Relaxed structures from a DFT study of N on O's site near the interface of SiO2 on the polar faces of Al0.25Ga0.75N

They can include metastable forms and reference structures, such as a clean host or a free molecule. Learned potentials proposed many of the starting structures, and made any amorphous part.

A periodic cell (Al20Ga59H6N76O72Si33, charge +2, net moment 1 μB), relaxed in r2SCAN:
266
Lattice="11.4786 0 0 -0.4415 11.4701 0 0.8757 -0.6175 24.9292" pbc="T T T"
N 8.522 7.067 0.429
N 2.297 8.807 0.52
N 5.421 7.81 0.578
N 4.549 10.996 0.553
N 9.432 4.105 0.696
N 3.278 5.72 0.726
N 0.187 6.409 0.666
N 7.711 10.235 0.668
N 1.84 0.383 0.829
N 10.329 1.062 0.838
N 1.021 3.346 0.811
N 6.272 4.844 0.753
N 10.722 9.513 0.763
N 7.204 1.878 0.884
N 4.12 2.655 0.944
Ga 10.306 7.665 1.212
Ga 7.212 8.416 1.212
Ga 4.081 9.219 1.232
Ga 6.735 0.036 1.323
Ga 3.683 0.805 1.327
Ga 1.891 7.037 1.346
Al 1.024 10.032 1.256
Al 9.429 10.776 1.349
Al 0.552 1.603 1.425
Ga 9.006 2.325 1.42
Ga 2.764 3.929 1.422
Ga 11.19 4.674 1.363
Ga 8.064 5.337 1.356
Al 5.017 6.121 1.406
Ga 5.888 3.112 1.532
N 10.268 7.676 3.175
N 7.153 8.428 3.167
N 4.11 9.173 3.204
N 1.078 9.948 3.173
N 9.409 10.743 3.224
N 6.756 0.039 3.256
N 3.706 0.812 3.273
N 0.596 1.605 3.283
N 8.968 2.36 3.337
N 2.795 3.963 3.339
N 11.168 4.657 3.28
N 8.031 5.398 3.271
N 5.004 6.169 3.273
N 1.96 6.975 3.281
N 5.896 3.169 3.417
Ga 10.761 9.469 3.843
Ga 1.92 0.289 3.877
Ga 10.307 1.061 3.922
Al 3.251 5.706 3.93
Ga 0.148 6.447 3.905
Ga 8.512 7.195 3.892
Al 5.428 7.946 3.867
Al 2.368 8.735 3.888
Ga 7.643 10.221 3.889
Ga 4.559 10.979 3.919
Ga 7.201 1.824 3.969
Ga 4.103 2.612 3.96
Ga 1.02 3.387 3.952
Ga 9.402 4.154 3.953
Al 6.309 4.93 3.959
N 1.926 0.309 5.809
N 10.308 1.07 5.843
N 6.32 4.939 5.829
N 3.228 5.721 5.813
N 8.517 7.215 5.829
N 5.414 7.992 5.765
N 2.398 8.711 5.798
N 10.761 9.481 5.782
N 7.613 10.271 5.836
N 7.184 1.8 5.89
N 4.104 2.616 5.881
N 0.987 3.409 5.87
N 9.44 4.177 5.875
N 0.176 6.42 5.852
N 4.591 10.975 5.868
Al 1.924 6.954 6.432
Al 6.76 0.05 6.484
Ga 3.688 0.806 6.486
Ga 0.604 1.587 6.48
Ga 8.975 2.357 6.467
Ga 5.891 3.148 6.506
Ga 2.773 3.925 6.476
Al 11.18 4.663 6.472
Ga 8.078 5.432 6.532
Ga 5.006 6.216 6.525
Ga 10.295 7.718 6.468
Ga 7.171 8.475 6.505
Al 4.136 9.222 6.456
Ga 1.044 9.999 6.457
Ga 9.42 10.742 6.45
N 11.182 4.641 8.344
N 1.928 6.934 8.321
N 6.759 0.077 8.372
N 3.668 0.857 8.432
N 0.643 1.55 8.412
N 8.975 2.357 8.376
N 5.863 3.198 8.446
N 2.808 3.891 8.399
N 10.274 7.746 8.403
N 4.174 9.204 8.362
N 1.061 10.063 8.412
N 9.434 10.739 8.376
N 8.036 5.418 8.471
N 5.058 6.22 8.505
N 7.132 8.456 8.456
Ga 2.376 8.73 8.931
Al 1.948 0.338 9.049
Ga 10.304 1.072 8.986
Ga 7.207 1.879 9.037
Al 4.114 2.648 8.957
Ga 9.416 4.139 9.038
Ga 0.118 6.44 8.954
Ga 7.658 10.256 9.016
Ga 4.561 11.013 9.034
Ga 1.028 3.363 9.054
Al 6.322 4.924 9.15
Ga 3.269 5.66 9.053
Ga 8.514 7.216 9.117
Ga 10.774 9.512 9.089
Al 5.421 7.985 9.162
N 4.088 2.7 10.793
N 10.3 1.096 10.883
N 9.433 4.085 10.946
N 0.151 6.47 10.869
N 2.359 8.661 10.864
N 7.695 10.272 10.927
N 1.983 0.361 10.989
N 7.258 1.895 10.977
N 0.994 3.287 10.993
N 3.203 5.698 11.035
N 8.535 7.227 11.05
N 4.534 11.002 11.021
N 6.321 4.913 11.103
N 5.345 8.065 11.142
N 10.826 9.559 11.079
Al 1.87 6.928 11.218
Ga 6.796 0.097 11.534
Ga 3.789 0.969 11.483
Ga 11.2 4.654 11.538
Al 0.55 1.516 11.567
Al 9.023 2.347 11.571
Ga 5.827 3.066 11.603
Ga 1.177 10.028 11.593
Ga 9.434 10.812 11.562
Ga 2.75 3.866 11.676
Ga 8.165 5.394 11.685
Ga 7.219 8.523 11.701
Al 3.943 9.314 11.669
Ga 4.984 6.202 11.807
Ga 10.328 7.721 11.753
O 5.125 2.034 13.071
O 2.674 9.743 13.111
O 11.726 0.922 13.181
H 2.798 3.743 13.193
O 6.953 -0.077 13.302
O 9.327 2.12 13.26
O 11.423 5.154 13.264
H 10.54 7.85 13.264
O 8.729 5.302 13.396
O 7.536 8.902 13.466
O 5.033 6.083 13.631
O 9.101 11.025 13.748
Si 10.316 1.071 13.972
Si 7.514 10.397 14.051
Si 10.121 5.259 14.201
Si 5.265 2.343 14.673
O 3.358 7.767 14.673
Si 3.027 9.336 14.698
O 6.434 3.49 14.801
O 4.377 10.174 14.906
Si 4.197 6.403 14.972
O 3.798 2.777 15.203
O 10.181 4.004 15.213
O 3.03 5.289 15.213
O 10.159 6.56 15.208
O 10.668 1.467 15.5
O 5.708 1.097 15.591
O 1.199 3.263 15.649
O 6.935 10.476 15.573
Si 2.719 3.814 15.808
O 1.905 9.597 15.838
Si 5.407 10.986 15.849
Si 11.117 2.97 15.992
O 7.82 5.613 15.956
Si 7.179 4.101 16.109
O 5.112 6.595 16.343
Si 9.014 6.696 16.321
O 8.678 8.291 16.537
O 10.941 9.703 16.693
O 8.188 3.02 16.768
O 5.991 4.296 17.208
Si 0.996 9.456 17.183
O 4.911 10.649 17.348
O 2.948 3.92 17.387
Si 9.489 9.425 17.376
O 10.697 3.1 17.567
Si 5.652 5.804 17.686
O 8.617 10.771 17.657
O 9.534 6.245 17.798
O 1.131 8.017 17.963
Si 9.15 2.997 18.081
O 1.451 10.594 18.271
O 6.977 6.311 18.548
Si 3.151 4.725 18.742
O 4.435 5.718 18.744
Si 5.397 -0.327 18.877
O 8.998 1.627 18.908
O 9.875 8.942 18.888
Si 8.497 0.107 18.965
Si 8.492 5.801 18.952
O 4.468 0.993 19.105
O 8.655 4.191 19.083
O 1.877 5.666 19.061
O 6.914 0.101 19.159
Si 1.442 7.191 19.338
Si 1.68 -0.304 19.779
O 3.383 3.529 19.796
O 4.516 9.865 19.8
O 2.023 1.273 19.898
Si 3.503 1.944 20.009
O 2.646 7.956 20.116
Si 9.935 9.879 20.215
O 11.631 7.033 20.337
O 8.643 10.831 20.295
O 11.211 10.86 20.26
O 8.974 6.451 20.369
Si 3.341 9.274 20.738
O 2.219 10.437 20.855
Si 10.221 7.195 21.08
O 9.949 8.758 21.373
O 4.152 1.957 21.497
O 5.832 -0.075 22.064
O 3.854 8.882 22.264
Si 5.111 1.268 22.54
O 10.245 6.594 22.645
O 7.91 8.703 23.091
O 7.612 6.338 23.244
O 1.781 7.25 23.15
N 6.568 8.613 23.183
O 10.173 1.945 23.343
O 6.148 2.319 23.271
O 11.564 4.275 23.283
O 2.87 4.649 23.278
O 1.498 0.731 23.411
O 5.682 5.085 23.392
O 10.094 10.363 23.424
O 8.954 4.333 23.456
Ga 5.827 10.427 23.514
Ga 1.289 5.577 23.648
O 4.435 6.946 23.584
Si 2.933 8.295 23.553
O 7.97 -0.288 23.672
O 4.093 0.64 23.707
Si 9.127 6.051 23.651
Si 6.158 6.917 23.746
O 2.096 9.748 23.698
Ga 11.23 0.536 23.8
Ga 7.006 3.825 23.802
Si 10.354 3.433 23.857
Si 4.139 5.302 23.92
Si 8.613 10.049 23.878
Si 2.697 -0.143 23.995
H 1.933 2.73 24.716
H 11.594 8.938 24.667
H 8.055 1.211 24.79
H 5.082 2.076 24.861

A periodic cell (Al20Ga59H6N76O72Si33, charge +2, net moment 1 μB), relaxed in r2SCAN:
266
Lattice="11.4786 0 0 -0.4415 11.4701 0 0.8757 -0.6175 24.9292" pbc="T T T"
N 8.569 7.065 0.459
N 2.342 8.79 0.5
N 3.41 5.763 0.621
N 9.488 4.093 0.685
N 6.322 4.841 0.716
N 0.245 6.405 0.665
N 5.535 7.944 0.706
N 7.723 10.225 0.711
N 1.898 0.398 0.81
N 10.363 1.044 0.822
N 1.086 3.36 0.786
N 10.767 9.509 0.777
N 4.542 10.976 0.755
N 7.248 1.864 0.857
N 4.167 2.641 0.916
Ga 10.37 7.653 1.22
Ga 2.846 3.981 1.345
Ga 11.242 4.673 1.346
Ga 8.112 5.316 1.349
Ga 1.973 7.003 1.281
Ga 7.31 8.429 1.347
Al 1.069 10.032 1.258
Al 9.468 10.773 1.344
Ga 6.793 0.053 1.362
Ga 3.66 0.859 1.43
Al 0.588 1.613 1.394
Ga 9.051 2.319 1.399
Al 5.099 6.153 1.37
Ga 4.066 9.165 1.358
Ga 5.932 3.115 1.509
N 2.011 6.974 3.249
N 10.314 7.674 3.185
N 1.122 9.953 3.176
N 9.443 10.744 3.227
N 6.787 0.04 3.282
N 3.732 0.828 3.335
N 0.632 1.607 3.261
N 9.001 2.357 3.322
N 2.845 3.978 3.29
N 11.209 4.656 3.268
N 8.076 5.396 3.269
N 5.059 6.18 3.256
N 7.215 8.434 3.262
N 4.14 9.161 3.295
N 5.935 3.171 3.401
Ga 10.796 9.469 3.847
Ga 1.936 0.292 3.9
Ga 10.344 1.066 3.915
Ga 1.07 3.393 3.926
Ga 9.445 4.149 3.945
Al 3.299 5.714 3.909
Ga 0.203 6.443 3.891
Ga 8.573 7.18 3.924
Al 5.474 7.936 3.911
Al 2.388 8.723 3.914
Ga 7.69 10.236 3.932
Ga 7.236 1.834 3.975
Ga 4.14 2.643 3.965
Al 6.35 4.933 3.95
Ga 4.591 10.983 3.958
N 1.947 0.312 5.825
N 10.339 1.074 5.84
N 6.352 4.941 5.825
N 3.262 5.726 5.801
N 0.212 6.42 5.845
N 5.447 7.99 5.798
N 2.418 8.711 5.819
N 10.79 9.485 5.788
N 7.212 1.805 5.895
N 4.134 2.628 5.885
N 1.022 3.413 5.851
N 9.472 4.176 5.871
N 8.555 7.212 5.855
N 7.644 10.28 5.869
N 4.619 10.98 5.895
Al 1.953 6.951 6.438
Al 6.787 0.058 6.506
Ga 3.711 0.816 6.495
Ga 0.63 1.597 6.485
Ga 9.005 2.36 6.471
Ga 5.92 3.156 6.511
Ga 2.799 3.935 6.474
Al 11.213 4.664 6.464
Ga 8.109 5.428 6.539
Ga 5.035 6.212 6.534
Ga 10.334 7.718 6.478
Ga 7.206 8.475 6.524
Al 4.161 9.222 6.473
Ga 1.067 10.003 6.476
Ga 9.454 10.749 6.466
N 11.203 4.644 8.341
N 1.949 6.936 8.326
N 6.779 0.083 8.39
N 3.686 0.864 8.437
N 0.663 1.557 8.418
N 8.995 2.36 8.38
N 5.883 3.203 8.45
N 2.824 3.898 8.398
N 10.301 7.751 8.414
N 4.194 9.21 8.376
N 1.082 10.071 8.428
N 9.458 10.743 8.391
N 8.056 5.42 8.479
N 5.077 6.222 8.511
N 7.156 8.46 8.472
Ga 2.395 8.734 8.942
Ga 10.325 1.078 8.996
Ga 7.225 1.886 9.046
Al 4.131 2.654 8.957
Ga 9.438 4.142 9.041
Ga 0.14 6.44 8.963
Ga 7.679 10.261 9.029
Ga 4.575 11.022 9.048
Al 1.969 0.347 9.068
Ga 1.045 3.369 9.061
Ga 3.287 5.664 9.058
Ga 8.538 7.22 9.126
Ga 10.798 9.517 9.107
Al 6.338 4.928 9.156
Al 5.44 7.99 9.17
N 4.097 2.712 10.787
N 10.31 1.102 10.892
N 9.443 4.089 10.95
N 0.166 6.472 10.881
N 2.372 8.667 10.871
N 7.708 10.277 10.941
N 1.999 0.374 11.009
N 7.264 1.902 10.987
N 0.999 3.292 11.001
N 3.213 5.704 11.035
N 4.541 11.011 11.034
N 6.325 4.919 11.11
N 8.549 7.233 11.059
N 5.356 8.07 11.148
N 10.842 9.564 11.097
Al 1.885 6.936 11.225
Ga 6.806 0.1 11.542
Ga 3.808 0.99 11.524
Ga 11.207 4.658 11.55
Al 0.558 1.518 11.586
Al 9.03 2.352 11.576
Ga 5.829 3.071 11.599
Ga 1.192 10.038 11.624
Ga 9.447 10.816 11.572
Ga 2.759 3.872 11.67
Ga 8.169 5.398 11.681
Ga 7.229 8.526 11.712
Al 3.952 9.321 11.668
Ga 4.987 6.21 11.813
Ga 10.343 7.725 11.765
O 5.073 2.002 13.053
O 2.61 9.762 13.113
O 11.709 0.911 13.194
H 2.803 3.748 13.185
O 6.946 -0.061 13.312
O 9.317 2.112 13.264
O 11.386 5.157 13.281
H 10.546 7.848 13.279
O 8.688 5.291 13.4
O 7.509 8.906 13.482
O 4.997 6.112 13.639
O 9.08 11.017 13.776
Si 10.296 1.06 13.984
Si 7.486 10.4 14.07
Si 10.078 5.254 14.209
Si 5.199 2.326 14.659
O 3.27 7.763 14.661
Si 2.97 9.339 14.697
O 6.358 3.485 14.778
O 4.346 10.148 14.857
Si 4.128 6.408 14.964
O 3.728 2.759 15.177
O 10.124 3.996 15.215
O 2.97 5.277 15.165
O 10.101 6.551 15.22
O 10.63 1.458 15.513
O 5.643 1.084 15.578
O 1.137 3.26 15.637
O 6.874 10.471 15.585
Si 2.658 3.811 15.778
Si 5.337 10.972 15.834
O 7.74 5.62 15.938
O 1.881 9.624 15.864
Si 11.06 2.966 15.997
Si 7.098 4.108 16.087
Si 8.94 6.691 16.317
O 5.012 6.596 16.353
O 8.623 8.292 16.527
O 8.114 3.029 16.739
O 10.899 9.69 16.66
O 5.907 4.294 17.184
Si 0.943 9.463 17.189
O 4.765 10.637 17.308
O 2.891 3.933 17.351
Si 9.451 9.422 17.351
O 10.623 3.1 17.568
O 8.599 10.781 17.613
Si 5.549 5.789 17.691
O 9.437 6.24 17.801
O 1.065 8.016 17.952
Si 9.067 2.997 18.057
O 1.344 10.598 18.305
O 6.878 6.297 18.547
Si 3.038 4.709 18.729
O 4.333 5.69 18.749
Si 5.302 -0.363 18.847
Si 8.423 0.099 18.902
O 8.9 1.624 18.875
Si 8.391 5.785 18.949
O 9.831 8.955 18.872
O 6.84 0.04 19.038
O 1.746 5.637 19.031
O 4.384 0.956 19.128
O 8.558 4.176 19.067
Si 1.345 7.169 19.321
O 4.44 9.797 19.743
Si 1.611 -0.348 19.837
O 3.223 3.493 19.76
O 1.986 1.215 20.029
Si 3.453 1.935 20.046
O 2.587 7.875 20.087
Si 9.837 9.872 20.211
O 11.531 7.085 20.333
O 8.55 10.837 20.252
O 11.141 10.814 20.341
O 8.885 6.414 20.37
Si 3.286 9.188 20.701
O 2.158 10.337 20.859
Si 10.111 7.193 21.076
O 9.725 8.741 21.362
O 4.213 2.087 21.479
O 5.839 0.034 21.676
O 3.845 8.812 22.214
Si 5.18 1.294 22.448
O 10.175 6.619 22.645
Ga 6.121 10.492 22.925
O 5.561 4.47 23.067
O 2.981 4.907 23.195
O 1.794 7.349 23.199
O 10.261 1.934 23.329
O 6.376 2.027 23.3
O 11.626 4.322 23.3
O 7.269 8.767 23.34
O 1.491 0.753 23.446
O 7.578 6.295 23.378
O 8.134 -0.28 23.53
O 9.008 4.312 23.455
O 4.982 6.897 23.487
O 10.075 10.193 23.506
O 4.138 0.644 23.581
Ga 1.38 5.633 23.645
Si 2.916 8.438 23.559
Si 4.405 5.309 23.745
Si 9.135 6.003 23.689
O 2.054 9.822 23.665
Ga 11.21 0.435 23.776
Si 10.429 3.428 23.837
Ga 7.004 3.709 23.763
Si 6.488 7.37 23.896
Si 8.549 9.897 23.909
Si 2.747 -0.086 23.969
N 5.04 10.001 24.385
H 1.96 2.734 24.69
H 11.626 8.931 24.681
H 8.081 1.196 24.762
H 5.14 1.982 24.832

A periodic cell (Al20Ga59H6N76O72Si33, charge +2, net moment 1 μB), relaxed in r2SCAN:
266
Lattice="11.4786 0 0 -0.4415 11.4701 0 0.8757 -0.6175 24.9292" pbc="T T T"
N 8.531 7.104 0.524
N 2.334 8.858 0.452
N 9.444 4.157 0.702
N 6.278 4.89 0.745
N 3.356 5.785 0.662
N 0.206 6.47 0.675
N 5.484 7.986 0.668
N 1.894 0.426 0.81
N 10.388 1.119 0.839
N 7.239 1.882 0.815
N 1.065 3.413 0.805
N 10.766 9.574 0.787
N 7.801 10.328 0.799
N 4.137 2.703 0.908
N 4.585 11.07 0.991
Ga 10.314 7.706 1.239
Ga 11.197 4.719 1.344
Ga 8.07 5.383 1.329
Ga 1.948 7.035 1.288
Ga 7.296 8.488 1.325
Ga 4.103 9.246 1.298
Al 1.063 10.081 1.288
Ga 6.841 0.086 1.383
Ga 3.681 0.913 1.401
Al 0.6 1.669 1.411
Ga 9.036 2.381 1.386
Ga 2.819 4.019 1.383
Al 5.071 6.194 1.372
Al 9.501 10.86 1.415
Ga 5.92 3.157 1.486
N 10.3 7.727 3.204
N 1.119 9.995 3.188
N 6.807 0.094 3.316
N 3.721 0.88 3.333
N 0.636 1.653 3.276
N 8.995 2.402 3.32
N 2.834 4.02 3.318
N 11.197 4.701 3.275
N 8.059 5.441 3.277
N 5.04 6.229 3.263
N 1.996 7.024 3.251
N 7.194 8.487 3.259
N 4.127 9.214 3.264
N 9.465 10.8 3.279
N 5.928 3.207 3.391
Ga 1.939 0.341 3.906
Ga 10.344 1.127 3.933
Ga 1.059 3.442 3.937
Ga 9.425 4.2 3.94
Al 6.339 4.974 3.94
Al 3.289 5.76 3.913
Ga 0.185 6.487 3.893
Ga 8.546 7.222 3.919
Al 5.461 7.986 3.899
Al 2.39 8.767 3.91
Ga 10.797 9.507 3.873
Ga 7.693 10.274 3.941
Ga 4.592 11.034 3.942
Ga 7.235 1.887 3.983
Ga 4.139 2.686 3.968
N 1.946 0.346 5.833
N 6.341 4.973 5.825
N 3.253 5.762 5.808
N 5.439 8.028 5.794
N 2.417 8.745 5.819
N 10.79 9.517 5.811
N 10.336 1.115 5.859
N 7.209 1.844 5.906
N 4.131 2.662 5.892
N 1.016 3.447 5.864
N 9.465 4.211 5.875
N 0.205 6.455 5.852
N 8.546 7.248 5.859
N 7.644 10.312 5.882
N 4.616 11.015 5.892
Al 1.946 6.985 6.437
Al 6.784 0.092 6.503
Ga 3.712 0.849 6.495
Ga 0.629 1.632 6.492
Ga 9 2.398 6.478
Ga 5.916 3.19 6.515
Ga 2.795 3.968 6.475
Al 11.205 4.697 6.467
Ga 8.1 5.462 6.534
Ga 5.029 6.247 6.526
Ga 10.324 7.747 6.481
Ga 7.199 8.508 6.525
Al 4.16 9.258 6.47
Ga 1.068 10.037 6.479
Ga 9.451 10.786 6.472
N 11.201 4.667 8.347
N 1.944 6.96 8.33
N 6.778 0.107 8.393
N 3.685 0.888 8.442
N 0.663 1.58 8.427
N 8.992 2.383 8.39
N 2.823 3.92 8.403
N 10.296 7.771 8.421
N 4.195 9.233 8.377
N 1.081 10.097 8.434
N 9.454 10.769 8.401
N 5.881 3.225 8.46
N 8.052 5.443 8.481
N 5.076 6.245 8.51
N 7.153 8.483 8.48
Ga 2.395 8.758 8.931
Ga 10.325 1.104 8.999
Al 4.129 2.677 8.962
Ga 9.434 4.165 9.04
Ga 0.136 6.461 8.964
Ga 7.673 10.284 9.033
Ga 4.576 11.045 9.047
Al 1.971 0.373 9.07
Ga 7.224 1.905 9.051
Ga 1.045 3.391 9.063
Ga 3.287 5.686 9.052
Ga 8.533 7.239 9.129
Ga 10.793 9.537 9.097
Al 6.336 4.95 9.154
Al 5.438 8.008 9.17
N 4.095 2.727 10.797
N 10.311 1.117 10.899
N 9.444 4.099 10.949
N 0.167 6.483 10.887
N 2.372 8.683 10.861
N 2.002 0.39 11.02
N 7.265 1.908 11
N 1.003 3.303 11.007
N 3.214 5.72 11.032
N 7.704 10.288 10.952
N 4.545 11.022 11.03
N 6.324 4.929 11.114
N 8.549 7.241 11.07
N 10.839 9.574 11.093
Al 1.887 6.952 11.211
N 5.357 8.073 11.16
Ga 3.818 1 11.536
Ga 11.208 4.667 11.544
Ga 6.802 0.109 11.561
Al 0.558 1.532 11.596
Al 9.031 2.366 11.584
Ga 5.829 3.077 11.593
Ga 1.19 10.049 11.585
Ga 9.447 10.828 11.555
Ga 2.759 3.891 11.674
Ga 8.169 5.402 11.681
Ga 7.229 8.534 11.718
Al 3.958 9.331 11.659
Ga 4.982 6.21 11.818
Ga 10.345 7.735 11.766
O 5.066 1.932 13.04
O 2.688 9.736 13.108
O 11.702 0.92 13.205
H 2.811 3.801 13.194
O 6.923 -0.084 13.338
O 9.309 2.114 13.277
O 11.38 5.122 13.289
H 10.553 7.852 13.28
O 8.677 5.229 13.402
O 7.508 8.898 13.496
O 4.965 6.027 13.648
O 9.067 11.019 13.801
Si 10.286 1.057 13.992
Si 7.485 10.39 14.087
Si 10.07 5.217 14.208
O 3.209 7.655 14.645
Si 5.183 2.225 14.65
Si 2.984 9.244 14.668
O 6.366 3.358 14.791
O 4.388 9.967 14.939
Si 4.115 6.337 14.98
O 3.702 2.67 15.126
O 10.07 6.537 15.191
O 10.133 3.991 15.258
O 2.999 5.195 15.304
O 10.617 1.442 15.528
O 5.555 0.973 15.602
O 6.883 10.447 15.616
O 1.138 3.224 15.714
Si 2.682 3.699 15.833
O 1.858 9.57 15.786
O 7.722 5.553 15.914
Si 5.33 10.873 15.873
Si 11.052 2.94 16.034
Si 7.099 4.034 16.079
O 5.025 6.585 16.348
Si 8.912 6.641 16.291
O 8.582 8.238 16.531
O 10.87 9.628 16.587
O 8.109 2.976 16.777
Si 0.916 9.406 17.096
O 5.896 4.246 17.155
Si 9.443 9.366 17.323
O 3.003 3.667 17.406
O 4.762 10.536 17.38
O 10.61 3.049 17.608
O 8.629 10.747 17.613
Si 5.559 5.744 17.662
O 9.432 6.167 17.758
O 1.053 7.949 17.853
Si 9.057 2.956 18.101
O 1.346 10.569 18.181
O 6.875 6.263 18.519
Si 3.101 4.567 18.717
O 4.344 5.611 18.721
O 1.771 5.494 18.848
O 9.871 8.897 18.827
Si 5.353 -0.388 18.876
Si 8.478 0.029 18.93
O 8.884 1.575 18.921
Si 8.393 5.764 18.933
O 6.889 -0.082 19.072
O 8.556 4.152 19.096
O 4.442 0.891 19.208
Si 1.317 7.004 19.155
Si 1.575 -0.337 19.692
O 3.323 3.449 19.859
O 2.596 7.72 19.915
O 2.053 1.171 20
O 4.527 9.74 19.951
Si 3.52 1.882 20.155
O 11.559 6.871 20.196
Si 9.908 9.813 20.171
O 11.096 10.91 20.158
O 8.87 6.497 20.297
O 8.559 10.696 20.255
Si 3.112 9.048 20.581
O 2.043 10.208 20.69
Si 10.19 7.097 21.027
O 10.059 8.694 21.31
O 4.25 1.932 21.6
O 6.055 0.052 21.702
Ga 5.4 9.793 21.82
O 3.727 8.766 22.113
O 10.203 6.393 22.51
Si 5.335 1.206 22.554
O 5.454 4.377 23.146
O 1.718 7.318 23.132
N 6.304 8.943 23.146
O 11.607 4.266 23.314
O 2.862 4.812 23.265
O 1.558 0.783 23.429
O 10.165 2.023 23.361
O 6.468 2.051 23.353
O 7.393 6.279 23.363
O 9.837 10.624 23.358
O 8.906 4.399 23.481
O 4.747 6.819 23.486
O 4.294 0.409 23.618
O 8.914 8.138 23.622
Si 2.812 8.369 23.584
O 2.084 9.827 23.603
O 7.167 10.014 23.59
Ga 7.064 3.845 23.738
Ga 1.277 5.607 23.66
Si 9.031 6.48 23.662
Ga 11.237 0.63 23.805
Si 10.292 3.543 23.838
Si 4.291 5.22 23.79
Si 6.263 7.363 23.841
Si 2.781 -0.086 23.98
Si 8.741 9.664 23.967
H 8.041 1.287 24.722
H 1.95 2.808 24.709
H 11.623 8.992 24.692
H 5.133 2.092 24.826
